When a (101)-oriented V$_5$Mo$_4$Rh surface (#123) (11.9 Å film) is calculated with MS-B86bl (remark: doubtful: it includes the strain energy of another functional's geometry), the surface energy per unit area is 3.15 J m-2.

When a (101)-oriented Y$_2$Sb surface (#129) (11.7 Å film) is calculated with GAM (remark: doubtful: it includes the strain energy of another functional's geometry), the surface energy per unit area is 1.28 J m-2.